Simulation summary

compound; space group; case; theory; remark; result
CsCl-type LuPd; Pm-3m; -; PBEsol + Boltzmann transport with electron-phonon scattering; "the same calculation in r2SCAN missed its lab check; the phonons aren't converged"; "phonon-limited electrical resistivity at 295 K 7.92 μΩ cm; electron mean free path at 295 K, ρλ/ρ_ph 10.5 nm"
beta-MoB; Cmcm; axes c < a < b; r2SCAN + Boltzmann transport with electron-phonon scattering; this method missed its lab check; "ρ_ph along the a axis at 295 K 15.8 μΩ cm; phonon-limited electrical resistivity along b at 295 K 12.3 μΩ cm; electron-phonon resistivity at 295 K along [001] 10.4 μΩ cm; resistivity due to phonon scattering at T = 295 K (1/σ_avg, with σ averaged over directions) 12.5 μΩ cm; electron mean free path at 295 K, ρλ/ρ_ph 5.86 nm"
Li2PtGa; F-43m; -; r2SCAN + Boltzmann transport; this method missed its lab check; "phonon-limited electrical resistivity at 295 K 8.53 μΩ cm; phonon-limited electrical resistivity at 373 K 11.0 μΩ cm; phonon-limited electrical resistivity at 673 K 20.3 μΩ cm"
Ga3Ni5; Cmmm, no. 65; cell chosen so that a < b; RPBE + Boltzmann transport; the same calculation in r2SCAN missed its lab check; "ρ_ph along the a axis at 295 K 14.1 μΩ cm; phonon-limited electrical resistivity along b at 295 K 19.3 μΩ cm; electron-phonon resistivity at 295 K along [001] 15.7 μΩ cm; direction-averaged phonon-limited resistivity at 295 K 16.1 μΩ cm"
B2 RuSc; Pm-3m, no. 221; -; PBEsol + Boltzmann transport with electron-phonon scattering; the same calculation in r2SCAN missed its lab check; "phonon-limited electrical resistivity at 295 K 8.13 μΩ cm; electron mean free path at 295 K, ρλ/ρ_ph 7.53 nm"
Rh3LuB2; P6/mmm, no. 191; -; PBEsol + Boltzmann transport; "the same calculation in r2SCAN missed its lab check; the mean free path is too short for Boltzmann transport to be reliable"; "ρ_ph along the a axis at 295 K 80.0 μΩ cm; electron-phonon resistivity at 295 K along [001] 13.3 μΩ cm; direction-averaged phonon-limited resistivity at 295 K 29.9 μΩ cm"
tetragonal Nb4N3; -; -; r2SCAN + Boltzmann transport with electron-phonon scattering; "this method missed its lab check; the phonons aren't converged"; "ρ_ph along the a axis at 295 K 33.3 μΩ cm; electron-phonon resistivity at 295 K along [001] 41.5 μΩ cm; resistivity due to phonon scattering at T = 295 K (1/σ_avg, with σ averaged over directions) 35.7 μΩ cm; electron mean free path at 295 K, ρλ/ρ_ph 3.01 nm"
ε-InNi; -; -; r2SCAN+SOC + Boltzmann transport; the same calculation in r2SCAN missed its lab check; "ρ_ph along the a axis at 295 K 25.5 μΩ cm; electron-phonon resistivity at 295 K along [001] 3.55 μΩ cm; direction-averaged phonon-limited resistivity at 295 K 8.33 μΩ cm"
InHfCu2; Fm-3m, no. 225; -; PBEsol + Boltzmann transport with electron-phonon scattering; the same calculation in r2SCAN missed its lab check; "phonon-limited electrical resistivity at 295 K 12.7 μΩ cm; electron mean free path at 295 K, ρλ/ρ_ph 9.67 nm"
SrMg; Pm-3m; -; r2SCAN + Boltzmann transport with electron-phonon scattering; this method missed its lab check; "phonon-limited electrical resistivity at 295 K 18.1 μΩ cm; electron mean free path at 295 K, ρλ/ρ_ph 7.91 nm"
Sr2N (strontium subnitride); R-3m, no. 166; -; PBEsol + Boltzmann transport with electron-phonon scattering; "the same calculation in r2SCAN missed its lab check; without dispersion, so weakly bound layers or chains may lie too far apart"; "ρ_ph along the a axis at 295 K 6.35 μΩ cm; electron-phonon resistivity at 295 K along [001] 68.1 μΩ cm; resistivity due to phonon scattering at T = 295 K (1/σ_avg, with σ averaged over directions) 9.10 μΩ cm; electron mean free path at 295 K, ρλ/ρ_ph 35.4 nm"
hcp thallium; -; -; PBEsol + Boltzmann transport with electron-phonon scattering; -; "ρ_ph along the a axis at 295 K 17.0 μΩ cm; electron-phonon resistivity at 295 K along [001] 11.9 μΩ cm; resistivity due to phonon scattering at T = 295 K (1/σ_avg, with σ averaged over directions) 14.9 μΩ cm; electron mean free path at 295 K, ρλ/ρ_ph 7.10 nm"